formula	symmetry	system	functional	calculated VBM–CBM gap [eV]
monoclinic CInN₂Ti₂	Cm, no. 8	+2% uniaxial deformation along [100]	GGA-PBE	0.0
NbTe₄W	-	2D sheet, strained +1% along both in-plane axes	DFT-LDA	0.0